Calculated properties

Crystal  Symmetry  Case  Method  Remark  Result  experiment
Al4P3As  Amm2  neutral P vacancy (site 2 of 4), 32-atom cell  SCAN  doubtful  total magnetic moment per cell 0.334 μ_B; largest local magnetic moment (spin contribution) 0.036 μ_B  -
Mg8YAg4  C2/m  -  HSE06  -  DOS within ~0.4 eV of EF 0.423 states/eV per atom  -
In8Al  I4/mmm  -  LDA  doubtful  DOS within ~0.2 eV of EF 0.433 states/eV per atom  -
TiTaNbIr  F-43m  neutral Ti vacancy (V_{Ti}), 32-atom supercell, elemental reference states  r2SCAN-L  doubtful: it includes the strain energy of another functional's geometry  formation energy E_f 3.47 eV  -
Ca3AuAl3Ge2  P31m  neutral Al-on-Ca antisite, 27-atom cell, from the pure elements  LDA  doubtful: it includes the strain energy of another functional's geometry  formation energy E_f 2.36 eV  -
HfW2C2  R-3m  B substituting for C, 1 in 14  HSE06  -  substitution energy 0.15 eV  -
CoPd3  I4/mmm  -  LDA  -  magnetization M 0.72 Bohr magnetons per atom  CoPd3 (phase not stated): saturation moment per atom = 0.84 μB
TiCuAl  P-6m2  (11-20) face, 6.3-Å-thick slab  HSE06  -  vacuum work function 4.42 eV  -